Calculated properties

With r2SCAN+U, we obtain for Fe7O4(PO4)4 (P-1) a largest atom-resolved magnetic moment of 4.02 Bohr magnetons, a saturation magnetization of 0.13 T and a FM stabilisation energy against the most favourable competing order of -98 meV per magnetic atom.
Calculations on Sc2Ni2In (P4/mbm) with isotropic Eliashberg theory in r2SCAN yield a T_c (isotropic Migdal–Eliashberg) of 0.0 K.